Simulation summary

* Ba$_{5}$SrTe$_{6}$ (barium strontium telluride) in C2/m: r2SCAN+rVV10 occupation n_5p per Ba atom 6.0, centre of gravity of the occupied Ba 5p states with respect to the top of the valence band -12.54 eV, occupation n_5s per Te atom 1.9, centre of gravity of the occupied Te 5s states with respect to the top of the valence band -9.35 eV, occupation n_5p per Te atom 5.4, centre of gravity of the occupied Te 5p states with respect to the top of the valence band -1.01 eV
* LiCa$_{2}$InCl$_{6}$ (lithium calcium indium chloride) in R3: r²SCAN r2SCAN band gap before spin-orbit correction 3.72 eV